First-principles data

* Ta4WMoRu2 (space group Amm2): r2SCAN meta-GGA theoretical bandgap energy 0.0 eV
* tetragonal Ba1 Hf1 Li2 O4 (space group I-42m, No. 121), on the lattice of Li2BaTiO4: HSE06 hybrid DFT theoretical bandgap energy 5.6 eV
* cubic Ti1 V2 (space group Fd-3m, No. 227): r2SCAN meta-GGA theoretical bandgap energy 0.0 eV
* monoclinic Cd3 S2 Se4 Zn3 (space group Cm, No. 8): r2SCAN meta-GGA (remark: without LO-TO splitting) top zone-centre optical mode 300 cm^-1
* In2Ga3P2As3 (space group R3m): r2SCAN meta-GGA (remark: without LO-TO splitting) top zone-centre optical mode 362 cm^-1
* rhombohedral Al5 Bi4 In2 P3 (space group R3m, No. 160): DFT (PBEsol) (remark: without LO-TO splitting) top zone-centre optical mode 409 cm^-1
* cubic Cu2 Mg1 Sc1 (space group Fm-3m, No. 225): r²SCAN-L volume 16 Å³/atom
* orthorhombic Nb1 Se5 V1 (space group Pnma, No. 62): HISS volume 32 Å³/atom
* hexagonal As2 Cu1 Ni1 Sr2 (space group P-6m2, No. 187): HISS density of states within about 0.2 eV of the Fermi energy 0.184 states/eV per atom, shear modulus (VRH average) 37.58 GPa, Hill Young's modulus EH 95.37 GPa, elastic stiffness constant C11 135.0 GPa, elastic stiffness constant C12 68.09 GPa, elastic stiffness constant C13 30.44 GPa
* ZrZnIn2 (space group P4/mmm): PET-OMat-S (machine-learned potential) volume 20 Å³/atom
* tetragonal Al2 Sr1 Zn2 (space group I4/mmm, No. 139), on the lattice of LaZn2Al2: r2SCAN meta-GGA ρλ figure of merit for c-axis transport 14.36 10⁻¹⁶ Ω m²
* AuGaTe2 (space group I-42d): DFT (PBEsol) cell parameter a 6.207 angstrom, length of lattice vector c 12.26 angstrom, mass density 7.343 g cm⁻³, nearest-neighbor distance averaged over all atoms 2.664 angstrom, shortest Ga–X distance (X in the first shell) 2.652 angstrom, maximum first-shell bond length around gallium 2.652 angstrom
* HfPdCuGe2 (space group I-4m2): r2SCAN meta-GGA volume 16 Å³/atom
* orthorhombic Br2 Cl1 Cs2 I3 S1 (space group Fmm2, No. 42): PET-MAD-S 1.6 (machine-learned potential) bulk modulus K 11 GPa
* cubic Cu2 Hg1 Zr1 (space group Fm-3m, No. 225): HSE06 hybrid DFT volume 16 Å³/atom
* monoclinic As3 Au4 Ba2 Ca2 P1 (space group Cm, No. 8): PET-MAD-S 1.6 (machine-learned potential) lowest zone-center optical phonon frequency (negative if imaginary) 44.00 cm^-1